Simulation summary

Nb2Ta3B6 (space group Cmmm); r2SCAN; magnetic moment per atom: 0.0 μB per atom
kieserite-type NiSeO4·H2O; r2SCAN+U; magnetic moment per atom: 0.0 μB per atom
Ta4GeC2 (space group Cmcm); r2SCAN; magnetic moment per atom: 0.0 μB per atom
Ag2CdSiS4 (space group I-42m); r2SCAN+rVV10; magnetic moment per atom: 0.0 μB per atom
Ti3InN2 (space group P63/mmc); r2SCAN; magnetic moment per atom: 0.0 μB per atom
DyHCl2 (space group P63/mmc); r2SCAN+rVV10 (remark: 4f moments left out); magnetic moment per atom: 0.0 μB per atom
NiZnF5 (space group C2/c); r2SCAN+U; magnetic moment per atom: 0.0 μB per atom
CsPrS2 (space group R-3m); r2SCAN (remark: 4f moments left out); magnetic moment per atom: 0.0 μB per atom
arsenious sulfide (As2S3) (space group Pnma); HSE06+D3; magnetic moment per atom: 0.0 μB per atom
cubic LaAlO3 (space group Pm-3m); r2SCANh; magnetic moment per atom: 0.0 μB per atom
SnGa2Fe8 (space group C2/m); r2SCAN; magnetic moment per atom: 1.9 μB per atom
Pb3NiLu5 (space group P63/mcm); r2SCAN; magnetic moment per atom: 0.0 μB per atom
SnCs2As2 (space group Ibam); r2SCAN+rVV10; magnetic moment per atom: 0.0 μB per atom
GaAl2P3 (space group Cc); r2SCANh; magnetic moment per atom: 0.0 μB per atom
GdB (space group Cmcm); r2SCAN; magnetic moment per atom: 0.0 μB per atom
GaCo6Fe5 (space group Immm); r2SCAN; magnetic moment per atom: 2.1 μB per atom